DFT results

| Crystal | Symmetry | Case | Functional | Remark | Principal ¹⁷⁷Hf hyperfine value (smallest in size) [MHz] | Principal ¹⁷⁷Hf hyperfine value (middle in size) [MHz] | Principal ¹⁷⁷Hf hyperfine value (largest in size) [MHz] |
|---|---|---|---|---|---|---|---|
| monoclinic hafnia | P21/c, no. 14 | complex formed by an O vacancy and a Nb dopant on a Hf site, charge -2, spin 1/2, on the O site with 4 Hf at a mean 2.20 Å, about C1 symmetry, nucleus: Hf with 6 O at 2.07 to 2.26 Å, 3.14 Å from the atom with the most spin | HSE06 | hardly checked against measurements for such a metal; the isotropic part lacks core polarization | -29.2 | -31.8 | -34.5 |